Computed values

Sn (R-3) / WC (remark: doubtful: it includes the strain energy of another functional's geometry) / total energy with respect to the diamond structure: 38.75 meV/atom
4H diamond (carbon) (#194) / DFT-PBE / total energy with respect to the diamond structure: 9.25 meV/atom
Si (Ia-3) / revPBE (remark: doubtful: it includes the strain energy of another functional's geometry) / total energy with respect to the diamond structure: 170.0 meV/atom
Ge (germanium) (#12) / RPBE (remark: doubtful: it includes the strain energy of another functional's geometry) / total energy with respect to the diamond structure: 355.4 meV/atom